According to HSE06 on r²SCAN geometries, an O atom (bonded to 4 Ga; 3.75 Å from the defect) at an O vacancy holding two H (charge +2; as one H on metal and a hydroxyl; the missing O was bonded to 3 Ga; nearest metals Ga at 1.7 Å, Ga at 2.1 Å, Ga at 2.9 Å, Ga at 3.3 Å and Ga at 3.4 Å) in am-Ga₂O₃ (remark: such values missed their lab check; a learned potential made the glass; the sign means little, as η is near 1) has a ¹⁷O quadrupole coupling constant (C_Q) of -2.68 MHz. At the DD-r²SCAN level, B on C's site next to Sn on C's site in C (Fd-3m) (in its lowest form at each charge) (remark: the pair may not be bound) shows a relaxation volume (charge state -1, electron reservoir at the VBM) of 18.3 Å^3, a V_rel (q = -1, E_F = CBM) of 17.4 Å^3, a gradient of formation energy against tensile biaxial strain, (001) plane, charge -1, p-type limit (E_F at VBM) of -955 meV/%, a dE_f/dε for uniaxial stress ∥ [110] (ε > 0 in tension, q = -1, E_F = E_VBM, min. over orientations) of -476 meV/% and a max ∂E_form/∂ε for [110] uniaxial stress, tension positive, maximum taken over orientations, charge state q = -1, ε_F = VBM of -469 meV/%. According to G0W0@ωB97X-D3(BJ)//ωB97X-D3(BJ), gaseous RuF2(OH) (name: difluoro(hydroxo)ruthenium) (remark: not checked against measurements) has an ionization energy of occupied level 7, counted from the highest, degenerate levels grouped of 13.0 eV, an ionization energy of occupied level 8, counted from the highest, degenerate levels grouped of 13.3 eV, an ionization energy of occupied level 9, counted from the highest, degenerate levels grouped of 14.1 eV, an ionization energy of occupied level 10, counted from the highest, degenerate levels grouped of 14.2 eV, an ionization energy of occupied level 11, counted from the highest, degenerate levels grouped of 14.5 eV and an ionization energy of occupied level 12, counted from the highest, degenerate levels grouped of 14.8 eV. According to HSE, a germanium dangling bond with two Si back-bonds and one Ge back-bond near the SiO₂/Si₀.₂₅Ge₀.₇₅(001) interface, Si₀.₂₅Ge₀.₇₅ relaxed (0.9 Å into the Si0.25Ge0.75 from interface 1, total charge 0, reaction: Ge• + HCl → Ge-Cl + H) (remark: one path at one site in one model; not checked against measurements) has a ΔE(∞), reactants and products each at infinite separation of 1.14 eV. According to harmonic transition-state theory on rev-vdW-DF2, CHNH₂_ads → CHNH_ads + H_ads on aluminum-terminated NiAl(100) (remark: this method missed its lab check on barriers) has a log10 k_f(200 °C) in s⁻¹ of 5.9, a log10 k_f(300 °C) in s⁻¹ of 7.2, a log10 k_f(400 °C) in s⁻¹ of 8.1 and a common logarithm of the rate constant of the back reaction in s⁻¹ per site, at 300 °C and unit coverages of -2.4. At the RPBE//r²SCAN+rVV10 level, the etch step *Al + *OH + HF(g) + HF(g) → *Al-F + HF(g) + H2O(g) (HF turning OH into H2O, with a second HF as the proton's relay) on AlN(10-10), with one OH on each top Al and one H on each top N (0.93 nm² cell) (remark: not checked against measurements; the surface is metastable, as it has a lower form) shows an E_a (from the adsorbed state) of 0.50 eV, a transition state energy E_TS referenced to the free reactants of -0.24 eV, a reverse barrier from the adsorbed products of 0.23 eV and a maximum energy increase from any state to any later state along the reaction path, counting desorption of 0.50 eV. At the HSE06 on r²SCAN geometries level, a Ga atom (bonded to 4 O; to 5 O without the defect; 2.51 Å from the defect) at an O vacancy with one H 2.6 Å away (charge -1; as H on metal; the missing O was bonded to 3 In and 1 Ga; the metals nearest to the vacant site are In at 1.7 Å, Ga at 2.2 Å, In at 2.2 Å, Ga at 2.5 Å and Ga at 3.5 Å) in indium gallium oxide (amorphous, 2 In per 1 Ga) (remark: such values missed their lab check; a learned potential made the glass; metals trap two of the electrons, and in HSE06 such forms are almost never as stable as charge +1) shows a C_Q(⁷¹Ga) of -26.1 MHz. At the r²SCAN+rVV10 level, the OH/β-Si₃N₄(10-10) adsorption system, bare surface (coverage 0.76 per nm², intact) shows a total Bader charge summed over the adsorbate atoms, net of nuclear charge of -0.82 e, an adsorption-induced vacuum level shift of -0.45 eV and an absolute Hirshfeld spin moment of the adsorbate of 0.00 Bohr magnetons.